[r2SCAN+rVV10 with HSE06 band edges] Ag2Al2TeSe3 (C2), Se vacancy, site 4c at 0.25 0.27 0.71: number of unpaired electrons in the +2 charge state = 0.00, number of unpaired electrons in the 0 charge state = 0.00, number of unpaired electrons in the -1 charge state = 1
[r2SCAN with HSE06 band edges] LaZnPO (P4/nmm), O vacancy (V_O) (remark: further charges may be stable): number of unpaired electrons in the +2 charge state = 0.00, number of unpaired electrons in the +1 charge state = 1
[r2SCAN with HSE06 band edges] Cu2HgIn2S5 (Cm), In vacancy, site 2a at 0.79 0 0.81 (remark: further charges may be stable): number of unpaired electrons in the -1 charge state = 0.00, number of unpaired electrons in the -2 charge state = 1, number of unpaired electrons in the -3 charge state = 0.00
[r2SCAN with HSE06 band edges] Sr2TiO3F2 (P4/nmm), F on the O site (F_O), 4f site at (0.75, 0.25, 0.29) (remark: further charges may be stable): number of unpaired electrons in the +1 charge state = 0.00, number of unpaired electrons in the 0 charge state = 1